Computed values

HISS run on Ag5F6 (C2/m), (010) surface, 4.9 Å film (remark: doubtful: it includes the strain energy of another functional's geometry) finished: surface energy = 0.5 J/m²
r2SCAN run on In₂AlPSb₂ (I-4m2, tetragonal), Pb_Al center, site fraction 1/5 (remark: doubtful) finished: substitution energy = 1.2 eV
PET-MAD-S 1.6 (machine-learned potential) run on ZrTi7Se8 (Cm) (remark: doubtful: the cells may differ in a second way, such as a distortion that only some of them made, so their differences needn't come from the stated change) finished: energy of mixing from TiSe and ZrSe in the Pnma structure = 8.768 meV/atom
TASK run on Ta-Nb-Mo compound Ta₄NbMo₅ (P4/mmm, tetragonal) finished: density of states within about 0.2 eV of the Fermi level = 0.641 states/eV per atom
PET-MAD-S 1.6 (machine-learned potential) run on Li2RaSiS4 (I-42m), (100) surface, 16.5 Å film finished: surface energy = 0.5 J/m²
HSE06 run on indium nickel germanide InNiGe (F-43m, cubic), Ge_In⁰ center, 24-atom cell, chemical potentials of the pure elements (remark: doubtful: it includes the strain energy of another functional's geometry) finished: formation energy = 0.0 eV
r2SCAN+D3(BJ)-ATM run on Mg9GaSn2 (P4/mmm) finished: density of states within about 0.4 eV of the Fermi level = 0.356 states/eV per atom
MACE-MPA-0 (machine-learned potential) run on Pb₂CdSeTe₂ (P-3m1, trigonal), Te_Pb⁰ center, 24-atom cell, chemical potentials of the pure elements finished: formation energy = 1.4 eV
BLYP run on hafnium iron boride HfFe₅B₂ (Immm, orthorhombic), Ni_Fe center (9-fold site), site fraction 1/15 finished: density of states within about 0.4 eV of the Fermi level = 0.667 states/eV per atom, spin polarisation near the Fermi level = -23.86 %, net spin moment of the cell = 26.16 μB, largest spin moment on one atom = 2.031 μB
LDA run on Ta-Nb-Ru compound Ta₃NbRu₁₂ (Im-3m, cubic) finished: density of states within about 0.4 eV of the Fermi level = 1.119 states/eV per atom
HSE06 run on Sc-Au-Ag-Ga compound ScAu₂AgGa₂ (P-3m1, trigonal), Hf_Sc center, site fraction 1/6 finished: substitution energy = 0.9 eV
r2SCAN run on Ag-Al compound AgAl (P4/nmm, tetragonal), (100) slab, 5.7 Å thick film finished: density of states within about 0.2 eV of the Fermi level = 0.363 states/eV per atom